{"formula": "MoO₂Br₂", "sg": "Cc", "xc": "r2SCAN+D4", "lattice thermal conductivity along the a axis at 300 K from the Boltzmann transport equation with r2SCAN [W/(m·K)]": 0.66, "κph(300 K) parallel to b from the Peierls–Boltzmann equation at the r²SCAN level [W/(m·K)]": 2.49, "κph ∥ c (300 K, BTE, r2SCAN) [W/(m·K)]": 3.34, "four-phonon contribution to the total scattering rate of heat-carrying phonons at 300 K (BTE, r2SCAN) [%]": 18.2, "mean free path above which phonons carry half of the heat at 300 K (Boltzmann transport, r²SCAN) [nm]": 4.9, "isotopically pure average lattice thermal conductivity at 300 K (r2SCAN, BTE) [W/(m·K)]": 2.14}
{"formula": "Mg₂GeSiAs₄", "sg": "I4̄", "xc": "r2SCAN+rVV10", "lattice thermal conductivity along the a axis at 300 K from the Boltzmann transport equation with r2SCAN [W/(m·K)]": 15.53, "κph(300 K) parallel to b from the Peierls–Boltzmann equation at the r²SCAN level [W/(m·K)]": 15.53, "κph ∥ c (300 K, BTE, r2SCAN) [W/(m·K)]": 16.49, "mean free path above which phonons carry half of the heat at 300 K (Boltzmann transport, r²SCAN) [nm]": 219.9, "isotopically pure average lattice thermal conductivity at 300 K (r2SCAN, BTE) [W/(m·K)]": 16.12, "four-phonon contribution to the total scattering rate of heat-carrying phonons at 300 K (BTE, r2SCAN) [%]": 10.5}
{"formula": "BaLa4Cu4FeO13", "sg": "P4/m", "xc": "DFT (r2SCAN)", "remark": "without scattering by electrons or spins; metallic, and in good metals electrons carry most of the heat; the lattice part leaves out scattering by electrons, so may be too high", "lattice thermal conductivity along the a axis at 300 K from the Boltzmann transport equation with r2SCAN [W/(m·K)]": 2.05, "κph(300 K) parallel to b from the Peierls–Boltzmann equation at the r²SCAN level [W/(m·K)]": 2.05, "κph ∥ c (300 K, BTE, r2SCAN) [W/(m·K)]": 4.07, "isotopically pure average lattice thermal conductivity at 300 K (r2SCAN, BTE) [W/(m·K)]": 2.73, "phonon thermal conductivity κph in the direction where it is highest, from the Boltzmann equation with r2SCAN at 300 K [W/(m·K)]": 4.07}
{"formula": "Th2N2Te", "sg": "I4/mmm", "xc": "DFT (r2SCAN)", "lattice thermal conductivity along the a axis at 300 K from the Boltzmann transport equation with r2SCAN [W/(m·K)]": 14.46, "κph(300 K) parallel to b from the Peierls–Boltzmann equation at the r²SCAN level [W/(m·K)]": 14.46, "κph ∥ c (300 K, BTE, r2SCAN) [W/(m·K)]": 2.85, "mean free path above which phonons carry half of the heat at 300 K (Boltzmann transport, r²SCAN) [nm]": 20.6, "isotopically pure average lattice thermal conductivity at 300 K (r2SCAN, BTE) [W/(m·K)]": 10.71, "four-phonon contribution to the total scattering rate of heat-carrying phonons at 300 K (BTE, r2SCAN) [%]": 14.0}
{"formula": "Ag₂Ga₂Se₃S", "sg": "C2", "xc": "DFT (r2SCAN)", "lattice thermal conductivity along the a axis at 300 K from the Boltzmann transport equation with r2SCAN [W/(m·K)]": 0.55, "κph(300 K) parallel to b from the Peierls–Boltzmann equation at the r²SCAN level [W/(m·K)]": 0.52, "κph ∥ c (300 K, BTE, r2SCAN) [W/(m·K)]": 0.50, "mean free path above which phonons carry half of the heat at 300 K (Boltzmann transport, r²SCAN) [nm]": 3.3, "isotopically pure average lattice thermal conductivity at 300 K (r2SCAN, BTE) [W/(m·K)]": 0.52, "four-phonon contribution to the total scattering rate of heat-carrying phonons at 300 K (BTE, r2SCAN) [%]": 38.1}
{"formula": "Mg₂Ge₂As₃P", "sg": "C2", "xc": "DFT (r2SCAN)", "lattice thermal conductivity along the a axis at 300 K from the Boltzmann transport equation with r2SCAN [W/(m·K)]": 15.20, "κph(300 K) parallel to b from the Peierls–Boltzmann equation at the r²SCAN level [W/(m·K)]": 13.91, "κph ∥ c (300 K, BTE, r2SCAN) [W/(m·K)]": 13.59, "mean free path above which phonons carry half of the heat at 300 K (Boltzmann transport, r²SCAN) [nm]": 175.6, "isotopically pure average lattice thermal conductivity at 300 K (r2SCAN, BTE) [W/(m·K)]": 14.59, "four-phonon contribution to the total scattering rate of heat-carrying phonons at 300 K (BTE, r2SCAN) [%]": 7.5}
{"formula": "SrPrAl3O7", "sg": "Cmm2", "xc": "DFT (r2SCAN)", "lattice thermal conductivity along the a axis at 300 K from the Boltzmann transport equation with r2SCAN [W/(m·K)]": 3.51, "κph(300 K) parallel to b from the Peierls–Boltzmann equation at the r²SCAN level [W/(m·K)]": 2.75, "κph ∥ c (300 K, BTE, r2SCAN) [W/(m·K)]": 3.02, "mean free path above which phonons carry half of the heat at 300 K (Boltzmann transport, r²SCAN) [nm]": 31.1, "isotopically pure average lattice thermal conductivity at 300 K (r2SCAN, BTE) [W/(m·K)]": 3.09, "four-phonon contribution to the total scattering rate of heat-carrying phonons at 300 K (BTE, r2SCAN) [%]": 18.6}
{"formula": "Ba₂Hf₇O₁₆", "sg": "R3̄", "xc": "DFT (r2SCAN)", "lattice thermal conductivity along the a axis at 300 K from the Boltzmann transport equation with r2SCAN [W/(m·K)]": 3.90, "κph(300 K) parallel to b from the Peierls–Boltzmann equation at the r²SCAN level [W/(m·K)]": 3.90, "κph ∥ c (300 K, BTE, r2SCAN) [W/(m·K)]": 6.01, "mean free path above which phonons carry half of the heat at 300 K (Boltzmann transport, r²SCAN) [nm]": 29.1, "isotopically pure average lattice thermal conductivity at 300 K (r2SCAN, BTE) [W/(m·K)]": 4.61, "four-phonon contribution to the total scattering rate of heat-carrying phonons at 300 K (BTE, r2SCAN) [%]": 9.0}
{"formula": "NdZnSbO", "sg": "P4/nmm", "xc": "DFT (r2SCAN)", "lattice thermal conductivity along the a axis at 300 K from the Boltzmann transport equation with r2SCAN [W/(m·K)]": 4.13, "κph(300 K) parallel to b from the Peierls–Boltzmann equation at the r²SCAN level [W/(m·K)]": 4.13, "κph ∥ c (300 K, BTE, r2SCAN) [W/(m·K)]": 1.98, "mean free path above which phonons carry half of the heat at 300 K (Boltzmann transport, r²SCAN) [nm]": 11.5, "isotopically pure average lattice thermal conductivity at 300 K (r2SCAN, BTE) [W/(m·K)]": 3.44, "four-phonon contribution to the total scattering rate of heat-carrying phonons at 300 K (BTE, r2SCAN) [%]": 12.0}
{"formula": "cubic CdO2", "sg": "Pa-3", "xc": "DFT (r2SCAN)", "lattice thermal conductivity along the a axis at 300 K from the Boltzmann transport equation with r2SCAN [W/(m·K)]": 9.78, "κph(300 K) parallel to b from the Peierls–Boltzmann equation at the r²SCAN level [W/(m·K)]": 9.78, "κph ∥ c (300 K, BTE, r2SCAN) [W/(m·K)]": 9.78, "mean free path above which phonons carry half of the heat at 300 K (Boltzmann transport, r²SCAN) [nm]": 48.0, "isotopically pure average lattice thermal conductivity at 300 K (r2SCAN, BTE) [W/(m·K)]": 9.96, "four-phonon contribution to the total scattering rate of heat-carrying phonons at 300 K (BTE, r2SCAN) [%]": 7.0}
{"formula": "LuMn₂O₅", "sg": "Pbam", "xc": "DFT (r2SCAN)", "remark": "without scattering by spins", "lattice thermal conductivity along the a axis at 300 K from the Boltzmann transport equation with r2SCAN [W/(m·K)]": 5.80, "κph(300 K) parallel to b from the Peierls–Boltzmann equation at the r²SCAN level [W/(m·K)]": 7.87, "κph ∥ c (300 K, BTE, r2SCAN) [W/(m·K)]": 9.66, "isotopically pure average lattice thermal conductivity at 300 K (r2SCAN, BTE) [W/(m·K)]": 7.82, "phonon thermal conductivity κph in the direction where it is highest, from the Boltzmann equation with r2SCAN at 300 K [W/(m·K)]": 9.66}
{"formula": "ZrGe₂O₆", "sg": "P3̄1m", "xc": "r2SCAN+rVV10", "lattice thermal conductivity along the a axis at 300 K from the Boltzmann transport equation with r2SCAN [W/(m·K)]": 19.16, "κph(300 K) parallel to b from the Peierls–Boltzmann equation at the r²SCAN level [W/(m·K)]": 19.16, "κph ∥ c (300 K, BTE, r2SCAN) [W/(m·K)]": 17.24, "mean free path above which phonons carry half of the heat at 300 K (Boltzmann transport, r²SCAN) [nm]": 57.3, "isotopically pure average lattice thermal conductivity at 300 K (r2SCAN, BTE) [W/(m·K)]": 19.00, "four-phonon contribution to the total scattering rate of heat-carrying phonons at 300 K (BTE, r2SCAN) [%]": 2.0}